## CrCo$_2$Ge (space group P4/mmm, No. 123), pressure: 4 GPa
DFT (r2SCAN) results
net spin moment: 1.0 μB/atom

## PuPt3 (space group P4/mmm)
PBEsol+SOC results
remark: not the ground state
net spin moment: 0.0 μB/atom

## Ti2Co3Al (space group P4/mmm), -1.5% biaxial strain in the (001) plane
optB88-vdW+SOC results
net spin moment: 0.3 μB/atom

## ε-Pu (space group Im-3m, No. 229)
OFR2 results
remark: not the ground state
net spin moment: 5.7 μB/atom